Simulation summary

With MACE-MPA-0 (machine-learned potential), we obtain for Rb2LiSb (space group F-43m, cubic) a ΔEf of -0.29 eV per atom.
With DFT-LDA, we obtain for Ge2BiSbTe5 (space group Cm, monoclinic) a ΔEf of -0.07 eV per atom.
Calculations on BaLu2Se4 (space group Fd-3m, cubic) with r²SCAN+D3(BJ)-ATM yield a ΔEf of -2.08 eV per atom.
With LAK, we obtain for Al2Ga2NAs3 (space group Cm, monoclinic) (remark: doubtful: it includes the strain energy of another functional's geometry) a ΔEf of -0.42 eV per atom.
Calculations on Pt2CuIn (space group P4/mmm, tetragonal) with PET-OMat-S (machine-learned potential) yield a ΔEf of -0.37 eV per atom.
Calculations on MgYPdAu (space group F-43m, cubic) with r2SCAN meta-GGA yield a ΔEf of -0.80 eV per atom.
With HSE06 hybrid DFT, we obtain for Ag2Zn2AlGaTe6 (space group P1, triclinic) a ΔEf of -0.49 eV per atom.
With MS0, we obtain for IrAgCuGa (space group F-43m, cubic) a ΔEf of -0.05 eV per atom.
With PET-OMAD-S (machine-learned potential), we obtain for NaGaH2 (space group Cmcm, orthorhombic) a ΔEf of -0.16 eV per atom.
With r2SCAN meta-GGA, we obtain for AuGeAs (space group R3m, rhombohedral) a ΔEf of -0.04 eV per atom.
With r2SCAN meta-GGA, we obtain for TiCrSe2 (space group P-31m, trigonal) (remark: doubtful) a ΔEf of -0.95 eV per atom.
Calculations on HgMg2S2Se (space group R3m) with optB88-vdW yield a ΔEf of -1.10 eV per atom.
With HSE06 hybrid DFT, we obtain for Pb2NiN2 (space group Fmmm, orthorhombic) a ΔEf of 0.66 eV per atom.
Calculations on SbGa2NAs2 (space group Imm2, orthorhombic) with HSE06 hybrid DFT yield a ΔEf of 0.12 eV per atom.
With HSE06 hybrid DFT, we obtain for MgCu2GeTe3Se (space group Cm) a ΔEf of -0.45 eV per atom.
With DFT-LDA, we obtain for InGa3As2N2 (space group Pm, monoclinic) (remark: doubtful: it includes the strain energy of another functional's geometry) a ΔEf of -0.23 eV per atom.